Calculated properties

We ran ωB97M-V//PBE0-D3(BJ) on the gas-phase reaction Ge(OEt)4 + H2S → Ge(OEt)3(SH) + EtOH (remark: not checked against measurements; the barrier from the reactants' complex may be much higher) and found that its ΔH‡ (298 K), one step, relative to separated reactants is 73.8 kJ mol⁻¹, its Gibbs free energy of activation at 298 K and 1 bar (one step, relative to separated reactants) is 122 kJ mol⁻¹, its Gibbs free energy of activation at 500 K and 1 bar (one step, relative to separated reactants) is 155 kJ mol⁻¹ and its Gibbs free energy of activation at 700 K and 1 bar (one step, relative to separated reactants) is 187 kJ mol⁻¹.
When the gas-phase reaction HF + SiH(NH2)3 → H2 + SiF(NH2)3 (second reactant: a molecular model of a hydride on nitride; surface modeled: silicon nitride) is calculated with CCSD(T)//ωB97X-D3(BJ) (remark: not checked against measurements), the activation enthalpy ΔH‡ at 298 K for the singlet pathway from isolated reactants is 90.1 kJ mol⁻¹.
We ran ωB97M-V//ωB97X-D3(BJ) on the gas-phase silylation reaction ScBr3 + Si2H6 → Sc(SiH3)Br2 + SiH3Br (remark: not checked against measurements; the saddle lies below the separated products) and found that its activation enthalpy ΔH‡ at 298 K for the singlet pathway from isolated reactants is 95.2 kJ mol⁻¹.
We ran ωB97M-V//PBE0-D3(BJ) on the gas-phase reaction Nb((CH3)3CN)(N(CH3)2)3 → NbH((CH3)3CN)(N(CH3)2)2 + CH3NCH2 (remark: this method missed its lab check on main-group barriers; the saddle lies below the separated products) and found that its enthalpy barrier at 298 K for one step is 170.5 kJ mol⁻¹.